r²SCAN run on Ga7Ge2 (Pmna) finished: magnetic moment per atom = 0.00 Bohr magnetons per atom
r2SCAN+rVV10 run on Cu2NiWS5 (I-42m) finished: magnetic moment per atom = 0.00 Bohr magnetons per atom
r2SCAN+rVV10 run on NiSnSb2S6 (P-3m1) finished: magnetic moment per atom = 0.00 Bohr magnetons per atom
r2SCAN+rVV10 run on Al2TiS4 (Cmcm) (remark: the magnetic order is undecided) finished: magnetic moment per atom = 0.00 Bohr magnetons per atom
r²SCAN run on FeIr3 (Pm-3m) finished: magnetic moment per atom = 0.00 Bohr magnetons per atom
r²SCAN run on Pt2WO5 (Pm) finished: magnetic moment per atom = 0.00 Bohr magnetons per atom
r²SCAN run on NbAuSn2 (P-1) finished: magnetic moment per atom = 0.00 Bohr magnetons per atom
r²SCAN run on CuBS2 (R3m) finished: magnetic moment per atom = 0.00 Bohr magnetons per atom
r²SCAN run on Ba3Ti2ReO6(BO3)2 (Ima2) finished: magnetic moment per atom = 0.00 Bohr magnetons per atom
r²SCAN run on AlMo2N5 (P-3) finished: magnetic moment per atom = 0.00 Bohr magnetons per atom
r2SCAN+rVV10 run on Bi2GeS5 (C2/m) finished: magnetic moment per atom = 0.00 Bohr magnetons per atom
r²SCAN run on LaTi4Pd2 (Pmmn) (remark: the magnetic order is undecided) finished: magnetic moment per atom = 0.04 Bohr magnetons per atom
r2SCAN+rVV10 run on V2SiSe5 (P2_1/m) finished: magnetic moment per atom = 0.50 Bohr magnetons per atom
r2SCAN+rVV10 run on AgCl2 (C2/m) finished: magnetic moment per atom = 0.00 Bohr magnetons per atom
r2SCAN+rVV10 run on Te4S2 (C2/m) finished: magnetic moment per atom = 0.00 Bohr magnetons per atom
r²SCAN run on Th3SiPON (R3m) finished: magnetic moment per atom = 0.00 Bohr magnetons per atom
r²SCAN run on Cs2HgSn (Cmcm) finished: magnetic moment per atom = 0.00 Bohr magnetons per atom
r2SCAN+rVV10 run on OsSbTe (P2_1/c) finished: magnetic moment per atom = 0.00 Bohr magnetons per atom
r²SCAN run on SrNi2C2 (Amm2) finished: magnetic moment per atom = 0.00 Bohr magnetons per atom
r²SCAN run on VWSi2 (Immm) finished: magnetic moment per atom = 0.00 Bohr magnetons per atom
r²SCAN run on Mn5As4 (Cmc2_1) finished: magnetic moment per atom = 0.41 Bohr magnetons per atom
r2SCAN+rVV10 run on Cu2MoTe5 (P1) finished: magnetic moment per atom = 0.00 Bohr magnetons per atom
r²SCAN run on Cu4GeO4 (C2/m) (remark: the magnetic order is undecided) finished: magnetic moment per atom = 0.11 Bohr magnetons per atom
r²SCAN run on GdRuO3 (Cmcm) finished: magnetic moment per atom = 0.00 Bohr magnetons per atom